First-principles data

HSE06 run on alpha-quartz SiO2 (P3221), Y on Si's site, charge 0, spin 1/2, about C1 symmetry, nucleus: O with 1 Si at 1.67 Å and 1 Y at 2.59 Å, with the most spin finished: ¹⁷O A-tensor eigenvalue of smallest magnitude = 88.7 MHz, intermediate-magnitude principal value of the ¹⁷O hyperfine tensor = 89.7 MHz, ¹⁷O principal hyperfine coupling constant (largest in magnitude) = -311 MHz, core spin-polarisation contribution to A_iso(¹⁷O) = 112 MHz
HSE06 run on monoclinic hafnia, Ru substitutional on Hf, charge +2, spin 1, about C1 symmetry, nucleus: O with 1 Ru at 2.11 Å, 3 Hf at 2.21 to 2.29 Å and 2 O at 2.38 to 2.39 Å, 2.11 Å from the atom with the most spin finished: ¹⁷O A-tensor eigenvalue of smallest magnitude = -1.51 MHz, intermediate-magnitude principal value of the ¹⁷O hyperfine tensor = -3.92 MHz, ¹⁷O principal hyperfine coupling constant (largest in magnitude) = 14.1 MHz, core spin-polarisation contribution to A_iso(¹⁷O) = -3.58 MHz